Simulation summary

Task: estimate the transition-state theory on r2SCAN+rVV10 result for the reaction InMe3 → InMe2* + Me* (InMe3 = trimethylindium) at a full inhibitor layer of (dimethylamino)trimethylsilane (bound by SiMe3(NMe2) → SiC5H14N* + ½ H2; 2.0 per nm²) on clean molybdenum (110) surface (1.54 nm² cell, gas at 10 Pa) (remark: not checked against measurements; from a constrained structure, not a true saddle; other bonds change too; the inhibitors move aside, over an unknown barrier; the top may be a constrained point on the way into the layer; with estimated vibrations).
Answer: decadic logarithm of the reverse reaction rate constant, k in s⁻¹, at 250 °C -8.2

Q: What does transition-state theory on r2SCAN+rVV10 give for the reaction O-H* + Ta(NMe2)5 → O-Ta(NMe2)4* + HNMe2 (Ta(NMe2)5 = pentakis(dimethylamido)tantalum) on model SiOCH: methylated a-SiO2, 2.8 Si-CH3 nm⁻², 1.4 OH nm⁻² (1.45 nm² cell, gas at 10 Pa) (remark: this method missed its lab check on sticking probabilities; one patch of a glass that a learned potential made; the slab may have a lower form)?
A: The decadic logarithm of the reverse reaction rate constant, k in s⁻¹, at 250 °C is 8.3 and the log10 of the reactive uptake coefficient at 250 °C is 0.0.

Task: estimate the transition-state theory on rev-vdW-DF2//r2SCAN+rVV10 result for the reaction CH3O3S* → CH3O2S* + O* at a full inhibitor layer of methanesulfonic acid (bound by MeSO3H → CH3SO3* + ½ H2; 6.1 per nm²) on clean tungsten (110) surface (1.48 nm² cell) (remark: r2SCAN+rVV10 missed its lab check on layers' densities and losses; the products may lie far above their lowest places).
Answer: decadic logarithm of the reverse reaction rate constant, k in s⁻¹, at 250 °C -7.0

Q: What does transition-state theory on rev-vdW-DF2//r2SCAN+rVV10 give for the reaction MoCl5 → MoCl4* + Cl* at a full inhibitor layer of butyltrihydroxysilane (bound by Si(nBu)(OH)3 → SiC4H11O3* + ½ H2; 5.6 per nm²), less one molecule per cell, on bare TiN(100) (1.78 nm² cell, gas at 10 Pa) (remark: not checked against measurements; a product has no bond to the surface, and might desorb; an unconfirmed saddle; with estimated vibrations)?
A: The decadic logarithm of the reverse reaction rate constant, k in s⁻¹, at 400 °C is 3.8.

Task: estimate the transition-state theory on optB88-vdW//r2SCAN+rVV10 result for the reaction HfCp(NMe2)3 → C11H22HfN3* + H* (by C-H scission; HfCp(NMe2)3 = (cyclopentadienyl)tris(dimethylamido)hafnium) at a full inhibitor layer of ethanol (bound by EtOH → C2H5O* + ½ H2; 5.7 per nm²) on bare Ru(0001) (1.57 nm² cell, gas at 10 Pa) (remark: not checked against measurements; a product has no bond to the surface, and might desorb; an unconfirmed saddle; the inhibitors move aside, over an unknown barrier; with estimated vibrations).
Answer: decadic logarithm of the reverse reaction rate constant, k in s⁻¹, at 250 °C 10.7

Task: estimate the transition-state theory on ωB97M-V//r2SCAN+rVV10 result for the reaction O-H* + Ru(EtCp)2 → O-Ru(EtCp)* + EtCpH (Ru(EtCp)2 = bis(ethylcyclopentadienyl)ruthenium) at a full inhibitor layer of acetic acid (bound by AcOH + OH* → C2H3O2* + H2O; 6.7 per nm²), less one molecule per cell, on amorphous HfO2 surface with an OH density of 6.7 nm⁻² (1.19 nm² cell, gas at 10 Pa) (remark: not checked against measurements; a surface atom is drawn up, over an unknown barrier; an unconfirmed saddle; one patch of a glass that a learned potential made; other bonds change too; with estimated vibrations).
Answer: decadic logarithm of the reverse reaction rate constant, k in s⁻¹, at 250 °C 7.6

Task: estimate the transition-state theory on r2SCAN+rVV10 result for the reaction O-H* + Hf(NMe2)4 → O-Hf(NMe2)3* + HNMe2 (Hf(NMe2)4 = tetrakis(dimethylamido)hafnium) at a full inhibitor layer of aniline (bound by aniline + OH* → C6H6N* + H2O; 3.6 per nm²) on wz-CoO(0001) with 5.7 bridging OH nm⁻², as a model of the native oxide on cobalt (1.40 nm² cell, gas at 10 Pa) (remark: not checked against measurements; a product has no bond to the surface, and might desorb; a surface atom is drawn up, over an unknown barrier; with estimated vibrations).
Answer: decadic logarithm of the reverse reaction rate constant, k in s⁻¹, at 250 °C 4.5

Task: estimate the transition-state theory on rev-vdW-DF2//r2SCAN+rVV10 result for the reaction C5H4N* + H2 → pyridine + H* at a full inhibitor layer of pyridine (bound by pyridine → C5H4N* + ½ H2; 4.7 per nm²) on clean copper (111) surface (1.48 nm² cell, gas at 10 Pa) (remark: r2SCAN+rVV10 missed its lab check on layers' densities and losses).
Answer: decadic logarithm of the reverse reaction rate constant, k in s⁻¹, at 250 °C 0.9 and log10 of the reactive uptake coefficient at 250 °C -9.9

Q: What does transition-state theory on rev-vdW-DF2//r2SCAN+rVV10 give for the reaction N-H* + TiI4 → N-TiI3* + HI on amorphous Si3N4 with 4.3 NH2 and 4.3 NH per 100 Å² of surface (1.16 nm² cell, gas at 10 Pa) (remark: this method missed its lab check on sticking probabilities; its edge-sharing tetrahedra may be unusually reactive; one patch of a glass that a learned potential made; other bonds change too; the adsorbed by-product has given its proton to another atom; the slab has a lower form)?
A: The decadic logarithm of the reverse reaction rate constant, k in s⁻¹, at 250 °C is 5.5.

Q: What does transition-state theory on ωB97M-V//r2SCAN+rVV10 give for the reaction [C4H9O3P]H* + Mo(NtBu)2(NMe2)2 → [C4H9O3P]Mo(NtBu)2(NMe2)* + HNMe2 (Mo(NtBu)2(NMe2)2 = bis(tert-butylimido)bis(dimethylamido)molybdenum) at a full inhibitor layer of butylphosphonic acid (bound by BuPO3H2 + OH* → PC4H10O3* + H2O; 5.4 per nm²) on amorphous Al2O3 surface with an OH density of 7.2 nm⁻² (1.11 nm² cell, gas at 10 Pa) (remark: not checked against measurements; a chelated product may be lower; one patch of a glass that a learned potential made; the reference layer relaxed to a lower form; the slab has a lower form; with estimated vibrations)?
A: The decadic logarithm of the reverse reaction rate constant, k in s⁻¹, at 250 °C is 7.9, the Ea for desorption of the gaseous product (Arrhenius, 250 °C) is 0.23 eV and the lg(k_des/s⁻¹) for gaseous product desorption, T = 250 °C is 11.3.

Task: estimate the transition-state theory on r2SCAN+rVV10 result for the reaction O-H* + HfCp(NMe2)3 → O-Hf(C5H5)(NMe2)2* + HNMe2 (HfCp(NMe2)3 = (cyclopentadienyl)tris(dimethylamido)hafnium) on monoclinic ZrO2(-111), hydroxylated (4.5 bridging OH per nm²) (1.33 nm² cell, gas at 10 Pa) (remark: this method missed its lab check on sticking probabilities; a lower, reacted state exists).
Answer: decadic logarithm of the reverse reaction rate constant, k in s⁻¹, at 250 °C -12.5 and log10 of the reactive uptake coefficient at 250 °C 0.0

Q: What does transition-state theory on r2SCAN+rVV10 give for the reaction MoCl5 → MoCl4* + Cl* at a full inhibitor layer of aniline (bound by aniline → C6H6N* + H*; 4.5 per nm²), less one molecule per cell, on clean (001) surface of C54-TiSi2 (1.57 nm² cell, gas at 10 Pa) (remark: not checked against measurements; from a constrained structure, not a true saddle; the inhibitors move aside, over an unknown barrier; the slab has a lower form; with estimated vibrations)?
A: The decadic logarithm of the reverse reaction rate constant, k in s⁻¹, at 400 °C is 9.9 and the log10(forward TOF / s⁻¹) at 400 °C, without the back reaction is 4.1.